Computed values

GAM run on As3La8NS3 (R-3m) finished: calculated Eg = 0.00 eV
HSE06 run on Al3As2GaP2 (11-20) surface (P3m1), 9.8 Å thick finished: calculated Eg = 2.17 eV
r2SCAN run on BeCdHg2Te4 (I-4) finished: ΔHf = -0.34 eV/atom
MACE-MPA-0 (machine-learned potential) run on Bi4I2O8ScYb (I4/mmm) finished: B0 = 65 GPa
PBEsol run on intermetallic WMo (Fd-3m) (remark: doubtful) finished: D(E) averaged from about 0.2 eV below to about 0.2 eV above EF = 0.540 states/eV per atom, Fermi-surface average of vF = 4.886 10⁵ m/s
HSE06 run on Ruddlesden–Popper Cl2Cs2I2Pb finished: lattice parameter a = 5.722 Å, c lattice constant = 19.38 Å, crystal density = 4.176 g/cc, mean nearest-neighbor separation = 3.241 Å, mean nearest-neighbor distance dNN(I) = 3.219 Å; vs experiment: a = 5.638, c = 18.879 Å (K2NiF4 type, single crystal, 293 K, single-crystal XRD)
AM05 run on Ba2Sr2Bi2S (I4/mmm) (remark: doubtful: the cell and its end members may not have kept one structure) finished: enthalpy of mixing ΔH_mix from the I4/mmm end members Sr4Bi2S and Ba4Bi2S = -81.54 meV atom⁻¹
PBEsol run on ZrNbCGe (P-3m1), (11-20) surface, 4.9 Å film finished: surface energy per unit area = 2.39 J/m2